[LAK on r2SCAN geometries] C2/m β-Ga₂O₃ with 4.17% Ce-for-Ga substitution (1.6×10²¹ dopants per cm³), neutral dopants periodically arranged on C_s sites with 6-fold oxygen coordination, undoped lattice constants from r2SCAN, SOC omitted (remark: not checked against measurements; dopant states pin the Fermi level, so the carrier count is an estimate): mean energy of the second-lowest majority-spin Ce f level in the conduction band (above the valence band edge) = 5.59 eV, bottom of the second-lowest majority-spin Ce f level in the conduction band (above the valence band edge) = 5.16 eV, top of the second-lowest majority-spin Ce f level in the conduction band (above the valence band edge) = 5.95 eV, filling of the second-lowest majority-spin Ce f level in the conduction band = 0.0 %, share on Ce of the second-lowest majority-spin Ce f level in the conduction band = 89 %